Simulation summary

Within r²SCAN, the (100) face of CPRu2Y (Cmcm) (5.6 Å thick layer) is found to have a theoretical band gap of 0.00 eV.
InGa4Sb5 (Imm2) was studied in GW (G0W0@r2SCAN), where its theoretical band gap equals 0.81 eV.
Within HSE, the (001) face of Ga2SrZn (Cmcm) (13.4 Å thick layer) is found to have a theoretical band gap of 0.00 eV.
Within GGA-PBEsol, the (001) face of Cu5Pt (P2/m) (18.7 Å thick layer) is found to have a theoretical band gap of 0.00 eV.
Within HISS, the (001) face of MoRh2 (Pnma) (4.1 Å thick layer) is found to have a theoretical band gap of 0.00 eV. Measurements on bulk MoRh2 (ε, hexagonal, P63/mmc) find a band gap of 0 eV (a metal, no gap).
Within HSE06+D3(BJ), a sheet of MnCoO4 (C2/m) (3 layers) is found to have a theoretical band gap of 2.56 eV.
Within HSE, AlAs3Ga3Sb (Cm) is found to have a theoretical band gap of 0.67 eV.
Cu2MoPt3 (P4/mmm) was studied in r2SCAN+SOC, where its theoretical band gap equals 0.00 eV.